Computed values

Compound  Space group  Case  Theory  Remark  Computed smallest direct gap [eV]
CdGeBr4  C2/m  sheet, 1 layer  LDA (VWN)  -  3.002
AsBa4Se2  Cmcm  (110) face, 8.7 Å slab  HSE12s  doubtful: the gap is so narrow that the bands may be crossed or inverted  0.229
CdFHO  Pmn21  (010) face, 11.0 Å slab  HSE06  -  3.938
half-Heusler HfRhAs  F-43m  -  HSE06  -  1.014
MoSeTe  Pnnm  -  OFR2  -  0.999
Cd3MgS6Zn2  -  (10-10) slab, ~12 Å thick ({11-20} of the parent hexagonal lattice)  HSEsol  -  3.128
Al2Ga3N2P3  I-4m2  (100) face, 3.6 Å slab  vdW-DF3-opt2  doubtful: the cells may differ in a second way, such as a distortion that only some of them made, so their differences needn't come from the stated change  0.999
Al4GaN5  I4/m  (110) face, 9.1 Å slab  r2SCAN+D4  -  2.725